Computed values

DFT (r2SCAN) predicts that cubic perovskite SrTaO3 in Pm-3m has a modulus of elasticity in shear of 88 GPa and an E-modulus of 231 GPa. DFT (r2SCAN) predicts that Ta₂CSe in R3̄m has a net magnetic moment μ of 0.0 μB/atom. DFT (r2SCAN) gives Sr2MnTiO6 in P4/mbm an atomic volume of 11 Å3/atom. DFT (r2SCAN) predicts that Al2Ti5N3 in R-3m has a density of 4.51 g/cm³, a signed distance to the hull of all other phases (positive above) of 9 meV/atom, a crystal binding energy relative to isolated atoms of 5.92 eV atom⁻¹ and an electronic density of states at the Fermi level N(EF) of 0.53 per eV per atom. r2SCAN+rVV10 gives Ru₄ZnAl₂Sn in P4/mmm an atomic volume of 14 Å3/atom. r2SCAN+rVV10 gives Rb5C6 in C2221 a density of 1.99 g/cm³, a signed distance to the hull of all other phases (positive above) of 38 meV/atom, a crystal binding energy relative to isolated atoms of 4.58 eV atom⁻¹ and an electronic density of states at the Fermi level N(EF) of 0.50 per eV per atom. DFT (r2SCAN) predicts that Zn10GaTi12N24 in P1 has an E_f of -1.0 eV atom⁻¹. DFT (r2SCAN) predicts that ordered Rb₀.₅K₀.₅Pd₂ in F4̄3m has a density of 7.40 g/cm³, a signed distance to the hull of all other phases (positive above) of 45 meV/atom, a crystal binding energy relative to isolated atoms of 2.99 eV atom⁻¹ and an electronic density of states at the Fermi level N(EF) of 0.63 per eV per atom. DFT (r2SCAN) predicts that Zr₈Pd₉Sn₇ in F4̄3m has a net magnetic moment μ of 0.0 μB/atom. r2SCAN+rVV10 predicts that Cu₄Ga₃AlTe₈ in P4̄ has an E_f of -0.3 eV atom⁻¹. perturbation theory for the dielectric response (r2SCAN) gives SeO₂ in P4₂/mbc an optical dielectric constant entering the Fröhlich polaron model of 3.92. r2SCAN+rVV10 gives BaSrSi₂N₄ in Pbcm an atomic volume of 14 Å3/atom. r2SCAN+rVV10 gives La₃₂CTe₂₃ in I4̄ an E_f of -1.5 eV atom⁻¹. DFT (r2SCAN) predicts that SrPd9Hg2 in I4/mmm has a density of 11.82 g/cm³, a signed distance to the hull of all other phases (positive above) of 79 meV/atom, a crystal binding energy relative to isolated atoms of 3.52 eV atom⁻¹ and an electronic density of states at the Fermi level N(EF) of 0.95 per eV per atom. r2SCAN+U gives Mn₁₅O₁₆ in I4₁/amd a net magnetic moment μ of 0.1 μB/atom. DFT (PBEsol) gives MoP₂ in Pm an E_f of -0.4 eV atom⁻¹. r2SCAN+U gives BaNiO₃ in R3̄m an E_f of -1.8 eV atom⁻¹. r2SCAN+U+rVV10 gives Co9Ti3Si16B2O50 in P-1 an E_f of -2.6 eV atom⁻¹. DFT-LDA gives HfPt5In in P4/mmm an E_f of -0.8 eV atom⁻¹. DFT (r2SCAN) predicts that Ta₂VN₃ in P6̄2m has an atomic volume of 11 Å3/atom. hybrid DFT (HSE06) gives Cu2Ga2TeSe3 in C2 a calculated smallest direct band-gap energy Eg,dir of 1.30 eV and a calculated SOC-corrected band gap of 1.19 eV. DFT (r2SCAN) predicts that the (001) face of Co₅AlTe₂ in I4/mmm has a surface energy per unit area of 0.1 J m⁻². r2SCAN+U+rVV10 predicts that the (102) face of kusachiite (Bi₂CuO₄) has a surface energy per unit area of 0.8 J m⁻². DFT (r2SCAN) predicts that CaSb₂O₆ in P6₃/mcm has a density of 5.14 g/cm³, a signed distance to the hull of all other phases (positive above) of 18 meV/atom and a crystal binding energy relative to isolated atoms of 4.74 eV atom⁻¹. DFT (r2SCAN) predicts that the (151) face of Nd₅NSe₄ in C2/m has a surface energy per unit area of 0.6 J m⁻². r2SCAN+rVV10 gives TlPa3O8 in P-3m1 an E_f of -3.5 eV atom⁻¹. DFT (PBEsol) predicts that NaLiHfZr₃N₆ in P3₁12 has a compression modulus of 179 GPa. DFT (r2SCAN) predicts that the (111) surface of Ga8BiAs7 in F-43m (remark: may be polar) has a surface energy per unit area of 0.9 J m⁻². DFT (r2SCAN) gives Mg3Pt17Ga4 in I4/mmm an atomic volume of 15 Å3/atom. DFT (r2SCAN) gives the (101̄0) face of Re₃B₄ in P6₃/mmc a surface energy per unit area of 3.0 J m⁻². hybrid DFT (HSE06) gives Cu8HgCd15In7BS32 in P1 a density of 4.75 g/cm³ and a signed distance to the hull of all other phases (positive above) of 28 meV/atom. the study of a defect in HSE06 (with r2SCAN+rVV10's lattice and size correction) predicts that Hᵢ in TiSn₃O₈ in P2/c has a HSE06 defect formation energy of interstitial hydrogen in the +1 charge state (Fermi level at the VBM, H₂ gas reservoir) of -2.66 eV.